Computed values

## non-crystalline La₂Si₂O₇, reaction Si-O + H2S → Si-SH + H-O of one molecule with one Si-O bond, single Si–O bond (1.61 Å) selected for a low-lying transition state, with the Si under attack coordinated by 4 O and the leaving O coordinated by 1 Si + 2 La, angles to the bond 99° and 109°, product state
r²SCAN+rVV10 results
remark: a learned potential made the glass; other bonds change too; the attacked bond doesn't fully break
distance from the attacked Si to the leaving O: 1.70 Å
distance from the attacked Si to the molecule's S: 2.35 Å
distance from the molecule's S to the transferred H: 2.72 Å
distance from the leaving O to the transferred H: 0.99 Å

## SiO₂ (amorphous, Si:OH = 6:1, model formula Si₃₆O₇₅H₆), reaction Si-OH + H2S → Si-SH + H2O of one molecule with one Si-OH bond, at one 1.61 Å bond picked for a low transition state, with the attacked Si bonded to 4 O, and the leaving O to 1 H and 1 Si at an angle of 125° to the bond, with the molecule beside it, before it reacts
r²SCAN+rVV10 results
remark: the glass is a bond-switching model
distance from the attacked Si to the leaving O: 1.61 Å
distance from the attacked Si to the molecule's S: 5.02 Å
distance from the molecule's S to the transferred H: 1.34 Å
distance from the leaving O to the transferred H: 4.54 Å

## amorphous Y2Si2O7, reaction Si-O + NH3 → Si-NH2 + H-O of one molecule with one Si-O bond, at one 1.64 Å bond picked as typical, with the attacked Si bonded to 4 O, and the leaving O to 2 Si and 1 Y at angles of 101° and 121° to the bond, in the product
r²SCAN+rVV10 results
remark: a learned potential made the glass; other bonds change too
distance from the attacked Si to the leaving O: 3.24 Å
distance from the attacked Si to the molecule's N: 1.72 Å
distance from the molecule's N to the transferred H: 3.02 Å
distance from the leaving O to the transferred H: 1.07 Å

## organosilicate glass (SiCOH) with one methyl group to each Si (modelled as Si22C22O33H66), reaction Si-O + H2S → Si-SH + H-O of one molecule with one Si-O bond, at one 1.61 Å bond picked as typical, with the attacked Si bonded to 3 O and 1 C, and the leaving O to 2 Si at an angle of 149° to the bond, in the product
r²SCAN+rVV10 results
remark: the glass is a bond-switching model
distance from the attacked Si to the leaving O: 3.55 Å
distance from the attacked Si to the molecule's S: 2.14 Å
distance from the molecule's S to the transferred H: 2.45 Å
distance from the leaving O to the transferred H: 0.97 Å

## non-crystalline Si₄O₅N₂, reaction Si-O + H2 → Si-H + H-O of one molecule with one Si-O bond, reactant complex at a single typical site: bond length 1.62 Å, Si under attack with 3 O and 1 N neighbors, departing O with 2 Si neighbors and a bond angle of 124°
r²SCAN+rVV10 results
remark: a learned potential made the glass
distance from the attacked Si to the leaving O: 1.61 Å
distance from the attacked Si to the molecule's attacking H: 3.71 Å
distance from the molecule's attacking H to the transferred H: 0.74 Å
distance from the leaving O to the transferred H: 2.48 Å

## phosphosilicate glass with one P to eight Si (modelled as Si32P4O74), reaction Si-O + CH3OH → Si-OCH3 + H-O of one molecule with one Si-O bond, at one 1.62 Å bond picked as typical, with the attacked Si bonded to 4 O, and the leaving O to 2 Si at an angle of 131° to the bond, with the molecule beside it, before it reacts
r²SCAN+rVV10 results
remark: the glass is a bond-switching model
distance from the attacked Si to the leaving O: 1.62 Å
distance from the attacked Si to the molecule's O: 3.14 Å
distance from the molecule's O to the transferred H: 0.98 Å
distance from the leaving O to the transferred H: 3.37 Å

## porous low-k organosilicate glass (SiCOH) with two methyl groups per three Si atoms (simulated as Si₂₇C₁₈O₄₅H₅₄), reaction Si-O + CH3OH → Si-OCH3 + H-O of one molecule with one Si-O bond, at one 1.63 Å bond picked for a low product, with the attacked Si bonded to 3 O and 1 C, and the leaving O to 2 Si at an angle of 138° to the bond, in the product
r²SCAN+rVV10 results
remark: the glass is a bond-switching model
distance from the attacked Si to the leaving O: 3.70 Å
distance from the attacked Si to the molecule's O: 1.65 Å
distance from the molecule's O to the transferred H: 1.73 Å
distance from the leaving O to the transferred H: 0.98 Å

## amorphous SiOₓ with x = 1.75 (modelled as Si40O70), reaction Si-O + HCl → Si-Cl + H-O of one molecule with one Si-O bond, at one 1.62 Å bond picked as typical, with the attacked Si bonded to 4 O, and the leaving O to 2 Si at an angle of 127° to the bond, in the product
r²SCAN+rVV10 results
remark: the glass is a bond-switching model
distance from the attacked Si to the leaving O: 2.70 Å
distance from the attacked Si to the molecule's Cl: 2.03 Å
distance from the molecule's Cl to the transferred H: 3.39 Å
distance from the leaving O to the transferred H: 0.97 Å